First-principles data

r²SCAN predicts that Fe at the Ru/TiN coincidence phase boundary, (0001) plane of Ru against the Ti-terminated (111) plane of TiN (1.01 nm² of interface per solute atom, surface cell ratio 16:13, relative rotation 13.9°, residual TiN strain 0.3% / 0.3%) (remark: not checked against measurements; an idealized interface, with no sites tried inside the TiN) has a segregation energy from a substitutional site in bulk Ru (negative if bound) (most stable site) of -0.25 eV.